{"formula": "amorphous phase of In-Ga-Zn-O with 1:1:4 cation stoichiometry", "case": "O atom (neighbours Ga at 1.89 Å (which has 4 O), Zn at 1.91 Å (4 O), In at 2.13 Å (5 O); 2.3 Å from the defect) at an O vacancy (charge +2; the missing O was bonded to 1 In, 1 Ga and 1 Zn; nearest metals In at 2.3 Å, Zn at 2.5 Å, Ga at 2.7 Å, In at 3.4 Å and In at 3.5 Å)", "xc": "r²SCAN with a full core hole", "remark": "such values missed their lab check; a learned potential made the glass", "O K-edge onset energy relative to that of the same atom in the defect-free cell [eV]": -0.11, "ΔE_centroid (O K-edge XAS, relative to the same atom without the defect) [eV]": 0.08}
{"formula": "the reaction SiCl2F2* → SiClF2* + Cl* on Si-terminated Mo3Si(110)", "xc": "rev-vdW-DF2", "remark": "DFT didn't follow the whole path", "dTS(Si-Cl), breaking bond [Å]": 2.13, "absolute value of the transition-state imaginary frequency, frozen slab [cm^-1]": 86, "transition-state net Bader charge of the adsorbate [e]": -0.28, "ΔE_ZPE‡ for the forward reaction [eV]": -0.02}
{"formula": "rutile SnO2", "sg": "P42/mnm", "case": "Al on Sn's site, charge 0, spin 1/2, about C2v symmetry", "xc": "PBEsol on HSE06 geometries", "combined contribution of all aluminum atoms to the net spin magnetisation [electrons]": -0.01, "combined contribution of all oxygen atoms to the net spin magnetisation [electrons]": 1.03, "combined contribution of all tin atoms to the net spin magnetisation [electrons]": -0.03}
{"formula": "breakdown of CH2NH already adsorbed on platinum (111) into CH2* and NH*", "xc": "RPBE//rev-vdW-DF2", "activation energy (Ea) relative to the adsorbed reactant state [eV]": 1.83, "transition-state energy relative to the gas-phase reactant [eV]": 1.22}
{"formula": "bare a-HfO2", "case": "etch step *Hf + *OH + HBr(g) → *Hf-Br + H2O(g) (HBr turning OH into H2O; once the site has reacted with 1 HBr), 1.19 nm² surface cell", "xc": "ωB97M-V//r²SCAN+rVV10", "remark": "not checked against measurements; a better way to the gas may need less; one patch of a glass that a learned potential made", "E_des(product) [eV]": 0.79}
{"formula": "the aqueous cleavage of the Si-Si bond of Si(SiH3)2(OH)-SiH3 (a cluster model of silicon) by water (helped by ethylenediamine)", "case": "3 further explicit waters, etchant at 1 mol/L, associative path", "xc": "PBE0-D3(BJ)/SMD//B3LYP-D4", "remark": "this method missed its lab check; the change with temperature is unreliable", "log10 of the per-bond transition state theory rate in s⁻¹ at 80 °C in 1 M etchant": 5.4}
{"formula": "alpha-quartz silicon dioxide", "sg": "P3221", "case": "S_O–F_i, charge -1, atom: F with 1 Si at 1.68 Å, part of the defect", "xc": "r²SCAN ΔSCF", "remark": "such values missed their lab check, which had only other elements", "F 1s binding energy minus that of fluorine substituting for oxygen in charge state +1 [eV]": -6.64, "initial-state contribution to the F 1s core-level shift relative to substitutional F on the O site in charge state +1 [eV]": -6.60, "final-state relaxation contribution to the F 1s BE shift (reference: F on the O sublattice at charge +1) [eV]": -0.04}
{"formula": "O2 adsorbate on Co(0001)", "xc": "rev-vdW-DF2", "remark": "this method missed its lab check; some starts fell apart, so it may be short-lived", "adsorption energy (negative values indicate binding) [eV]": -0.83, "E_f (vs. H2O(g), H2(g)) [eV]": 4.02}
{"formula": "[InF5(H2O)]2- + F- = [InF6]3- + H2O (aqueous)", "xc": "r²SCAN-D4/SMD//B3LYP-D4 with no outer waters", "remark": "the same calculation in ωB97M-V/SMD missed its lab check; the method's mean absolute error on like measurements is 8.8 log units", "log₁₀ K_bind (25 °C)": 8.4}
{"formula": "electron-impact dissociative attachment of Ge(GeH3)Cl3 gas forming Ge(GeH3)Cl2 and Cl⁻", "xc": "B2GP-PLYP-D3(BJ)//ωB97X-D3(BJ)", "remark": "not checked against measurements", "minimum energy thermochemically required for the reaction at 0 K [eV]": 0.33}
{"formula": "adsorbate-free Cu(111)", "case": "C atom (in C4FeO4; bonded to O and Fe, and to Cu of the surface; one of 2 alike) of reacted Fe(CO)5 (split into C4FeO4 (on Cu) and CO (on Cu)), surface concentration Γ = 1.14 nm⁻²", "xc": "PBEsol ΔSCF on r²SCAN+rVV10 geometries", "remark": "its lab check passed, but had no case like this; other products may be lower", "C 1s XPS peak position on a Fermi-referenced binding-energy scale calibrated with one measured line [eV]": 285.91}
{"formula": "amorphous In-Ga-Zn oxide (In:Ga:Zn = 5:1:6)", "case": "Zn atom (bonded to 4 O; to 5 O without the defect; 2.38 Å from the defect) at an O vacancy holding two H (charge +2; as one H on metal and a hydroxyl; the missing O was bonded to 1 In and 3 Zn; nearest metals Zn at 1.8 Å, In at 2.0 Å, Zn at 2.4 Å, Zn at 2.4 Å and In at 3.6 Å)", "xc": "HSE06 on r²SCAN geometries", "remark": "such values missed their lab check; a learned potential made the glass; includes a lasting rearrangement of the glass", "QCC C_Q for Zn-67 [MHz]": 26.4}
{"formula": "4H-silicon carbide", "sg": "P63mc", "case": "Ca_Si, 4H, Si(k) site, q = -2, defect concentration 1×10²⁰ cm⁻³, free-carrier scattering neglected", "xc": "r²SCAN + T-matrix and Boltzmann transport", "remark": "this method missed its lab check on dopants that give free carriers", "average defect scattering rate of 2 THz phonons from mass contrast alone [ns⁻¹]": 0.013, "average defect scattering rate of 3 THz phonons from mass contrast alone [ns⁻¹]": 0.074, "average defect scattering rate of 4 THz phonons from mass contrast alone [ns⁻¹]": 0.27, "average defect scattering rate of 6 THz phonons from mass contrast alone [ns⁻¹]": 2.1, "average defect scattering rate of 8 THz phonons from mass contrast alone [ns⁻¹]": 17, "average defect scattering rate of 12 THz phonons from mass contrast alone [ns⁻¹]": 20}
{"formula": "gas-phase reaction [Ga(NCO)3]2 → 2 Ga(NCO)3", "xc": "PBE0-D3(BJ)", "remark": "not checked against measurements", "dissociation enthalpy ΔH at 298 K [kJ mol⁻¹]": 149.8, "ΔS_rxn at 298 K and 1 bar [J/(mol K)]": 177}
{"formula": "*CH2CHCCH → *CH2CHCC + *H on the Al/Ir-terminated IrAl(110) facet", "xc": "r²SCAN+rVV10//rev-vdW-DF2", "remark": "the same calculation in rev-vdW-DF2 missed its lab check", "activation energy (Ea) relative to the adsorbed reactant state [eV]": 1.70, "transition-state energy relative to the gas-phase reactant [eV]": -1.64}
{"formula": "the gas-phase dissociative ionization e⁻ + GaCl(NMe3) → Ga(NMe3) + Cl⁺ + 2 e⁻", "xc": "PBE0-D3(BJ)//ωB97X-D3(BJ)", "remark": "not checked against measurements", "minimum energy thermochemically required for the reaction at 0 K [eV]": 17.75}
{"formula": "reaction RhCp(CO)2* → Rh(CO)2* + (Cp)* on Rh(111) precovered with 10.2 O per nm²", "case": "surface cell area 1.57 nm²", "xc": "harmonic transition-state theory on r²SCAN+rVV10//rev-vdW-DF2", "remark": "the same calculation in rev-vdW-DF2 missed its lab check on clean surfaces' barriers; the barrier may be far too high, as the path may not begin at the reactant's lowest pose; DFT didn't follow the whole path; the slab's lower magnetic state isn't used; may be too fast, as any rise to the separated fragments isn't counted", "log10 of the forward rate constant in s⁻¹ at 200 °C": -12.8, "log10 of the forward rate constant in s⁻¹ at 300 °C": -8.4, "log10 of the forward rate constant in s⁻¹ at 400 °C": -5.3, "log₁₀ of the reaction probability per gas-surface collision at 300 °C, without blocking by the layer": -1.7}
{"formula": "free-standing (001) slab of monoclinic (P21/c) ZrO2 with 6 cation layers", "case": "with 3 adsorbed H2O per face in a 27 Å² surface unit cell", "xc": "HSE06 on r²SCAN+rVV10 geometries", "remark": "the same calculation in r2SCAN+rVV10 missed its lab check", "surface energy (mean of both faces, relative to the crystal and free H2O at 0 K) [J m⁻²]": -0.2, "adsorption energy per H2O relative to the bare film (negative if favorable) [eV]": -0.964}
{"formula": "Σ31 (651)[-111] symmetric tilt grain boundary in bcc Ta", "xc": "DFT-r2SCAN", "remark": "this method missed its lab check; may depend on the cell's size", "excess energy of the grain boundary per unit area [J m⁻²]": 1.076, "interfacial excess volume per unit area [Å]": 0.08}
{"formula": "H-covered Si(001)-2×1", "case": "reaction SiHCl(g) + H* → SiH2Cl* (insertion in a surface bond) at a surface Ge atom next to Si, 2.36 nm² cell", "xc": "rev-vdW-DF2//r²SCAN+rVV10", "remark": "not checked against measurements; a lower path may exist", "forward reaction barrier from the adsorbed state [eV]": 0.32, "energy of the transition state above the separated reactants [eV]": -0.56, "ΔE‡_rev [eV]": 1.83}
{"formula": "atomic Cl adsorbed on Ni/Si-terminated NiSi(010) (axes b < a < c)", "xc": "RPBE//rev-vdW-DF2", "remark": "the same calculation in rev-vdW-DF2 missed its lab check", "adsorption energy (negative values indicate binding) [eV]": -3.18, "E_f (vs. HCl(g), H2(g)) [eV]": -0.98}
{"formula": "beta-gallium(III) oxide", "sg": "C2/m", "case": "Li_Ga, Ga site type: 4 × O at mean 1.84 Å, spin polarization 3 μB at q = +1 and 2 μB at q = 0, metastable minimum used for q = 0", "xc": "HSE06 + one-dimensional multiphonon theory", "remark": "the spin is unsure; the host also self-traps holes; such values missed their lab check badly, and real capture can be far faster", "hole capture cross-section σp at 300 K via direct multiphonon emission, defect charge q = 0 before capture [cm²]": 7.5e-16, "hole capture cross-section σp at 150 K via direct multiphonon emission, defect charge q = 0 before capture [cm²]": 1.2e-15, "hole capture cross-section σp at 450 K via direct multiphonon emission, defect charge q = 0 before capture [cm²]": 5.4e-16, "direct multiphonon rate coefficient for hole capture at T = 300 K into the defect with initial charge q = 0 [cm³/s]": 4.5e-09, "local Arrhenius activation energy of the cross-section for capturing a hole at charge 0, near 300 K [eV]": -0.02}
{"formula": "P21/c ZrO2 co-doped with 6.25% Al and 6.25% Gd on the cation sublattice, charge-compensated by vacancies on 3.12% of O sites", "case": "zero stress, one Zr28Al2Gd2O62 special quasirandom structure (SQS)", "xc": "DFT-PBEsol", "tr(ε^S)/3 (static, relative)": 20.5, "smallest eigenvalue of the static εr tensor at zero strain change": 18.2, "intermediate principal component of the static permittivity tensor (clamped)": 20.8, "largest eigenvalue of the static dielectric tensor at fixed strain": 22.7}
{"formula": "a 2-atom Au cluster on monolayer MoS2", "case": "unreacted with the surface", "xc": "DFT-PBEsol", "remark": "the same calculation in r2SCAN+rVV10 missed its lab check", "energy of the heaped or upright form less the flat-lying form [eV]": -0.37}